DFT results

Compound & Symmetry & experiment & Method & Bulk modulus K [GPa] \\
\hline
Ga5AlP2NAs3 & Pm & - & DFT (PBEsol) & 82 \\
YSc$_{7}$N$_{8}$ & R-3m, no. 166 & - & MACE-MPA-0 (machine-learned potential) & 182 \\
ordered Mg$_{0.25}$Cd$_{0.5}$Zn$_{0.25}$O & P3m1, no. 156 & - & DFT (PBEsol) & 112 \\
Zn4SSeTe2 & Cm & - & Stillinger-Weber (force field) & 82 \\
TiWCN & P3m1 & - & SevenNet-l3i5 (machine-learned potential) & 379 \\
ordered In$_{0.5}$Ga$_{0.5}$Se & P6$_{3}$mc, no. 186 & - & PBE+D3(BJ) & 28 \\
Ta$_{3}$ZrNb$_{2}$Sn$_{2}$ & Pmm2, no. 25 & - & PET-MAD-S 1.6 (machine-learned potential) & 139 \\
ordered In$_{0.2}$Ga$_{0.8}$As$_{0.8}$Sb$_{0.2}$ & R3m, no. 160 & - & PET-OMat-S+D3(BJ) (machine-learned potential) & 59 \\
CdHg$_{2}$S$_{3}$ & Cmc2$_{1}$, no. 36 & - & PET-OMat-S+D3(BJ) (machine-learned potential) & 57 \\
MgSiO$_{3}$ & C2/m, no. 12 & MgSiO3 (ilmenite): bulk modulus = 212 GPa (isothermal) & rigid-ion Morse (force field) & 145 \\
In6P4SbAs & C222 & - & DFT (PBEsol) & 59 \\
Ru$_{2}$RhCoAl$_{4}$ & P4/mmm, no. 123 & - & SevenNet-0 (machine-learned potential) & 169 \\